gas-phase dissociation TiF4(NHMe2) → TiF3(NHMe2) + F
functional: ωB97M-V//ωB97X-D3(BJ)
remark: not checked against measurements
bond dissociation energy D_0: 5.29 eV

gas-phase dissociation Rh(acac)(CO) → Rh(CO) + acac, acac: acetylacetonato
functional: ωB97M-V//ωB97X-D3(BJ)
remark: not checked against measurements
bond dissociation energy D_0: 3.32 eV

gas-phase dissociation MoEtCl3 → MoEtCl2 + Cl
functional: ωB97M-V//ωB97X-D3(BJ)
remark: not checked against measurements
bond dissociation energy D_0: 3.70 eV

gas-phase dissociation CpH → C5H5 (SMILES [C]1=CCC=C1) + H, parent molecule: cyclopentadiene
functional: B2GP-PLYP-D3(BJ)//ωB97X-D3(BJ)
remark: not checked against measurements
bond dissociation energy D_0: 4.92 eV